First-principles data

Calculations on a surface Hf atom (bonded to 4 F and 4 O; 2.2 Å below the adsorbate-free surface's top heavy atom; one of 2 alike) beside intact adsorbed CoCp(CO)2 on fluorinated monoclinic HfO2(-111), with 18.3 F per nm² (coverage 0.76 per nm²) with r2SCAN ΔSCF on r2SCAN+rVV10 geometries (remark: its lab check passed, but had no case like this; the surface is metastable, as it has a lower form; its calibration, in a metal, may not carry over; a bond of the surface opens; less sure, as electrons probably drifted into a level that the hole pulls down; less sure for a transition metal in a compound) yield a Hf 4f7/2 core-level binding energy (CLBE, from the surface's pre-adsorption vacuum level, aligned to one measured peak) of 24.76 eV.
Calculations on a Hf atom (bonded to 4 Cl, and to C of the surface) of intact adsorbed HfCl4 on bare diamond(100), with symmetric dimers (2×1) (coverage 0.99 per nm²) with HSE06 ΔSCF on r2SCAN+rVV10 geometries (remark: its lab check passed, but had no case like this; a lower magnetic state wasn't used; its calibration, in a metal, may not carry over; less sure, as electrons probably drifted into a level that the hole pulls down; less sure for a transition metal in a compound) yield a Hf 4f7/2 core-level binding energy (CLBE, from the surface's pre-adsorption vacuum level, aligned to one measured peak) of 22.55 eV.
Calculations on a Hf atom (bonded to 4 Cl, and to 2 O of the surface) of intact adsorbed HfCl4 on silicon (111) surface with one OH bonded to every outermost atom (coverage 0.87 per nm²) with HSE06 ΔSCF on r2SCAN+rVV10 geometries (remark: its lab check passed, but had no case like this; an idealized termination; its calibration, in a metal, may not carry over; less sure, as electrons probably drifted into a level that the hole pulls down; less sure for a transition metal in a compound) yield a Hf 4f7/2 core-level binding energy (CLBE, from the surface's pre-adsorption vacuum level, aligned to one measured peak) of 21.91 eV.
Calculations on a Hf atom (bonded to 4 N) of intact adsorbed Hf(NEt2)4 on bare Mo(110) (coverage 0.65 per nm²) with PBEsol ΔSCF on r2SCAN+rVV10 geometries (remark: its lab check passed, but had no case like this; its calibration, in a metal, may not carry over; less sure for a transition metal in a compound) yield a Hf 4f7/2 core-level binding energy (CLBE, Fermi-level reference, aligned to one measured peak) of 15.28 eV.
With RPBE ΔSCF on r2SCAN+rVV10 geometries, we obtain for a Hf atom (in C8H27HfN4; bonded to 4 N, and to O of the surface) of reacted Hf(NMe2)4 (turned into C8H27HfN4 (with H3 from the slab, on O)) on TiN(111) covered by 2/3 ML O + 1/3 ML OH, both on the N sites that continue the bulk lattice (coverage 0.62 per nm²) (remark: its lab check passed, but had no case like this; an idealized termination; its calibration, in a metal, may not carry over; other products may be lower; less sure for a transition metal in a compound) a Hf 4f7/2 core-level binding energy (CLBE, Fermi-level reference, aligned to one measured peak) of 16.86 eV.
With r2SCAN ΔSCF on r2SCAN+rVV10 geometries, we obtain for a Hf atom (bonded to 4 N, and to O of the surface) of intact adsorbed Hf(NMe2)4 on AlN(0001) with OH (θ = 3/4) and H2O (θ = 1/4) coadsorbed on separate top-layer Al atoms (coverage 1.00 per nm²) (remark: its lab check passed, but had no case like this; the slab has an unscreened polarization field; the surface is metastable, as it has a lower form; the slab's own field lowers the top's lines by roughly 0.55 eV against the substrate's; its calibration, in a metal, may not carry over; at best metastable, as a reacted form is lower; less sure for a transition metal in a compound) a Hf 4f7/2 core-level binding energy (CLBE, from the surface's pre-adsorption vacuum level, aligned to one measured peak) of 20.26 eV.
With PBEsol ΔSCF on r2SCAN+rVV10 geometries, we obtain for a Hf atom (bonded to 4 Br, and to 3 Co of the surface) of intact adsorbed HfBr4 on bare Co(0001) (coverage 1.19 per nm²) (remark: its lab check passed, but had no case like this; its calibration, in a metal, may not carry over; about the mean of a spin-split line; less sure for a transition metal in a compound) a Hf 4f7/2 core-level binding energy (CLBE, Fermi-level reference, aligned to one measured peak) of 15.42 eV.
With r2SCAN ΔSCF on r2SCAN+rVV10 geometries, we obtain for a Hf atom (bonded to 4 N, and to 2 O of the surface) of intact adsorbed Hf(NMe2)4 on hydroxylated anatase TiO2(001), with 4.7 terminal OH per nm² (coverage 0.78 per nm²) (remark: its lab check passed, but had no case like this; the real surface's full reconstruction is left out; its calibration, in a metal, may not carry over; at best metastable, as a reacted form is lower; less sure for a transition metal in a compound) a Hf 4f7/2 core-level binding energy (CLBE, from the surface's pre-adsorption vacuum level, aligned to one measured peak) of 21.42 eV.
Calculations on a Hf atom (bonded to 4 N, and to O of the surface) of intact adsorbed Hf(NEt2)4 on amorphous SiO2 surface with F at an areal density of 4.1 atoms/nm² (coverage 0.69 per nm²) with PBEsol ΔSCF on r2SCAN+rVV10 geometries (remark: its lab check passed, but had no case like this; one small patch, and a learned potential made the glass; the surface is metastable, as it has a lower form; its calibration, in a metal, may not carry over; less sure for a transition metal in a compound) yield a Hf 4f7/2 core-level binding energy (CLBE, from the surface's pre-adsorption vacuum level, aligned to one measured peak) of 20.83 eV.